[detailed balance with unit sticking on r²SCAN+rVV10//rev-vdW-DF2] SiF4 adsorbed on Ru(0001) (remark: the same calculation in rev-vdW-DF2 missed its lab check on binding energies): log₁₀ of the desorption rate coefficient in s⁻¹ at 200 °C = 11.7, log₁₀ of the desorption rate coefficient in s⁻¹ at 300 °C = 12.2, log₁₀ of the desorption rate coefficient in s⁻¹ at 400 °C = 12.4
[detailed balance with unit sticking on optB88-vdW//rev-vdW-DF2] AlF2I adsorbed on Al-terminated Al3Ta(110) (remark: the same calculation in rev-vdW-DF2 missed its lab check on binding energies): log₁₀ of the desorption rate coefficient in s⁻¹ at 200 °C = -8.6, log₁₀ of the desorption rate coefficient in s⁻¹ at 300 °C = -4.1, log₁₀ of the desorption rate coefficient in s⁻¹ at 400 °C = -0.9
[detailed balance with unit sticking on r²SCAN+rVV10//rev-vdW-DF2] CH3N(CH3)CHCHN(CH3)CH3 on Ni-terminated delta-Ni2Si(100) (axes b < a < c) (remark: the same calculation in rev-vdW-DF2 missed its lab check on binding energies): log₁₀ of the desorption rate coefficient in s⁻¹ at 200 °C = -9.5, log₁₀ of the desorption rate coefficient in s⁻¹ at 300 °C = -4.6, log₁₀ of the desorption rate coefficient in s⁻¹ at 400 °C = -1.1
[detailed balance with unit sticking on rev-vdW-DF2] SiClI3/CoSi2(111) (Si-terminated) (remark: this method missed its lab check on binding energies): log₁₀ of the desorption rate coefficient in s⁻¹ at 200 °C = 10.7, log₁₀ of the desorption rate coefficient in s⁻¹ at 300 °C = 11.8, log₁₀ of the desorption rate coefficient in s⁻¹ at 400 °C = 12.5
[detailed balance with unit sticking on rev-vdW-DF2] BHCl2/Ir(111) adsorption system (remark: this method missed its lab check on binding energies; some starts fell apart, so it may be short-lived): log₁₀ of the desorption rate coefficient in s⁻¹ at 200 °C = 4.0, log₁₀ of the desorption rate coefficient in s⁻¹ at 300 °C = 6.2, log₁₀ of the desorption rate coefficient in s⁻¹ at 400 °C = 7.8
[detailed balance with unit sticking on rev-vdW-DF2] I2 on Si-terminated MnP-type RhSi(011), axes b < a < c (remark: this method missed its lab check on binding energies; some starts fell apart, so it may be short-lived): log₁₀ of the desorption rate coefficient in s⁻¹ at 200 °C = 3.7, log₁₀ of the desorption rate coefficient in s⁻¹ at 300 °C = 5.7, log₁₀ of the desorption rate coefficient in s⁻¹ at 400 °C = 7.0
[detailed balance with unit sticking on rev-vdW-DF2] CH2CCH2/MoSi2(110) (tetragonal phase, Mo/Si-terminated) (remark: this method missed its lab check on binding energies): log₁₀ of the desorption rate coefficient in s⁻¹ at 200 °C = -7.5, log₁₀ of the desorption rate coefficient in s⁻¹ at 300 °C = -3.0, log₁₀ of the desorption rate coefficient in s⁻¹ at 400 °C = 0.1
[detailed balance with unit sticking on r²SCAN+rVV10//rev-vdW-DF2] CH3I adsorbed on the Mo/N-terminated (001) surface of β-Mo2N (remark: the same calculation in rev-vdW-DF2 missed its lab check on binding energies): log₁₀ of the desorption rate coefficient in s⁻¹ at 200 °C = 2.5, log₁₀ of the desorption rate coefficient in s⁻¹ at 300 °C = 4.6, log₁₀ of the desorption rate coefficient in s⁻¹ at 400 °C = 6.0